Calculated properties

formula  space group  case  method  result
Th$_{2}$La$_{2}$O$_{7}$  Fd$\bar{3}$m  -  r2SCAN+rVV10  G 65 GPa; tensile modulus 168 GPa
(110)-oriented HfSc$_{2}$O$_{5}$ surface  Cmcm  against: GaAs  band alignment (HSE06, as a correction to r2SCAN)  ΔE$_{c}$ relative to GaAs (HSE06) 3.21 eV; hole barrier height Φ$_{h}$ from GaAs (HSE06) 2.03 eV; limiting band-offset barrier for carriers from GaAs at the most stable face (HSE06) 2.03 eV
Cu$_{3}$PtMg$_{2}$  R$\bar{3}$m  -  r2SCAN meta-GGA  B$_{0}$ 124 GPa
Ga2GeSe  I-42d  -  HSE06 hybrid DFT  calculated lowest direct bandgap 1.19 eV; calculated band gap with SOC 1.08 eV